Computed values

[r2SCAN+rVV10] Sr2Mn2SbAs3 (Pmn21): site magnetic moment (max.) = 3.93 Bohr magnetons, net magnetization = 0.00 T, unsigned degree of spin polarisation at E_F = 0.0 %, min(E_non-FM) − E_FM = -446 meV per magnetic atom
[r2SCAN meta-GGA] LiMnNiSi (P-3m1): site magnetic moment (max.) = 3.43 Bohr magnetons, net magnetization = 0.81 T, unsigned degree of spin polarisation at E_F = 43 %, min(E_non-FM) − E_FM = 13 meV per magnetic atom
[r2SCAN meta-GGA] Cu2VO4 (I41/amd): site magnetic moment (max.) = 0.41 Bohr magnetons, net magnetization = 0.15 T, unsigned degree of spin polarisation at E_F = 100 %, min(E_non-FM) − E_FM = 7 meV per magnetic atom
[DFT (PBE)] Cs3MnS4 (I-43m): site magnetic moment (max.) = 1.62 Bohr magnetons, net magnetization = 0.00 T, min(E_non-FM) − E_FM = -4 meV per magnetic atom